Calculated properties

Formula  Symmetry  Case  Functional  Remark  Result
GeSe5Sn4  I4  -  r2SCAN + spin-orbit coupling  The undoped crystal's own electrons and holes change the coefficient by 10 μV/K or more up to 10¹⁹ per cm³ at 600 K and up to 10²⁰ at 900 K, and the second set's often at heavier doping and lower temperature too. Those values hang on the gap, and on giving electrons and holes the same relaxation time. r2SCAN usually makes a gap too narrow. HSE06 gives these bands a gap of 0.34 eV  a-axis Seebeck coefficient α_a (undoped, T = 300 K) -61 μV K⁻¹; a-axis Seebeck coefficient α_a (undoped, T = 600 K) -8 μV K⁻¹; a-axis Seebeck coefficient α_a (undoped, T = 900 K) 21 μV K⁻¹; intrinsic Seebeck coefficient along the c axis at 300 K -96 μV K⁻¹; intrinsic Seebeck coefficient along the c axis at 600 K -86 μV K⁻¹; intrinsic Seebeck coefficient along the c axis at 900 K -65 μV K⁻¹
As2Cd2Sr  P-3m1  electrons  r2SCAN + spin-orbit coupling  The undoped crystal's own electrons and holes change the coefficient by 10 μV/K or more up to 10¹⁸ per cm³ at 900 K, and the second set's often at heavier doping and lower temperature too. Those values hang on the gap, and on giving electrons and holes the same relaxation time. r2SCAN usually makes a gap too narrow. HSE06 gives these bands a gap of 0.84 eV  900 K Seebeck coefficient when doped to 1e+18 carriers per cubic centimeter -414 μV K⁻¹; 900 K Seebeck coefficient when doped to 1e+19 carriers per cubic centimeter -279 μV K⁻¹; 900 K Seebeck coefficient when doped to 1e+20 carriers per cubic centimeter -127 μV K⁻¹
AgF4Mg  P2_1/c  -  r2SCAN and HSE06  -  strongest IR peak position 420 cm-1; highest infrared intensity among the vibrational modes 269 km/mol; infrared intensity sum 1652 km/mol; largest ω_LO among the polar modes 608 cm-1
Cl6KMgMn  C2/c  evaluated at temperature T = 300 K  r2SCAN+U+rVV10  -  median phonon mean free path for heat conduction 4.5 nm; median v_g of heat-carrying phonons 1.9 km/s; median τ of heat-carrying phonons 2.5 ps
CrCuMnS4  Imma  evaluated at temperature T = 300 K  r²SCAN  -  percentage ratio of third-order to harmonic forces under classical thermal sampling 17; percentage contribution of four-phonon processes to the scattering of heat-carrying phonons 5; wave-like tunneling share of κ_L in percent 2
NdPPd  P6_3/mmc  -  r²SCAN  -  Drude plasma frequency in the a direction 3.2 eV; c-axis plasma frequency 1.6 eV
Ag2AlBiS4  Pmn2_1  -  r²SCAN  -  single-crystal elastic constant C11 111 GPa; single-crystal elastic constant C12 48.6 GPa; single-crystal elastic constant C13 51.2 GPa; single-crystal elastic constant C22 51.7 GPa; single-crystal elastic constant C23 25.2 GPa; single-crystal elastic constant C33 69.2 GPa
CrS4Te  P2/m  evaluated at temperature T = 600 K  r2SCAN+rVV10  -  50% quantile of the κ_L-weighted phonon frequency distribution for a 100 nm grain size 78 cm-1; 90% quantile of the κ_L-weighted phonon frequency distribution for a 100 nm grain size 171 cm-1